First-principles data

| Compound | Space group | Theory | Remark | Mixing enthalpy with respect to Fm3̄m HfC and Fm3̄m HfN [meV/atom] |
|---|---|---|---|---|
| Hf4CN3 | Pm-3m | PW91 | doubtful: it includes the strain energy of another functional's geometry | -49.37 |